{"compound": "Hf3SnSe8", "system": "sheet", "method": "PET-OMAD-S+D3(BJ) (machine-learned potential)", "remark": "doubtful: the cell and its end members may not have kept one structure", "mixing energy relative to isostructural SnSe2 and HfSe2 sheets [meV/atom]": 30.43}